Simulation summary

formula	space group	system	theory	remark	result
orthorhombic ordered Mg$_{0.5}$Zn$_{0.5}$Se	Pmc2$_{1}$	1:1 superlattice	LDA	-	V/N 23.4 Å3/atom
monoclinic Zn$_{3}$Mg$_{3}$SSe$_{5}$	Cm	2:2 superlattice	PBEsol	-	directional harmonic mean hole mass ⟨1/m$_{h}$*⟩⁻¹ 0.379 m_0
ordered PtS$_{0.5}$Te$_{0.5}$	-	ultrathin sheet, parallel bilayer, S-on-Pt stacking	PBE+D3(BJ)	-	a-axis lattice constant 3.743 Å; average nearest-neighbor distance ⟨d$_{NN}$⟩ 2.466 Å; vertical distance between the top and bottom atoms 10.80 Å; center-to-center interlayer distance 6.845 Å
tetragonal ordered Cs$_{0.5}$Rb$_{0.5}$Br	P4/mmm	2:2 superlattice	PBE	-	V/N 39.6 Å3/atom
cubic MoFe	Pm-3m	1:1 superlattice	WC	-	density of electronic states g(E) within roughly 0.4 eV on either side of the Fermi level 1.089 states/eV per atom; spin polarisation near the Fermi level 35.47 %; largest single-site spin moment (m$_{max}$) 1.893 μ_B
tetragonal V$_{2}$TiHfC$_{2}$N$_{2}$	P4/mmm	2:2 superlattice	PBEsol	-	V/N 9.8 Å3/atom
ordered AlTe$_{0.5}$Se$_{0.5}$	-	ultrathin sheet, bilayer, 180° twist, Se on top of Te	PBE+D3(BJ)	doubtful	EA 3.65 eV
ThCr2Si2-type Co$_{2}$SrP$_{2}$	-	-	LDA	-	net magnetization 0.14 Bohr magnetons per atom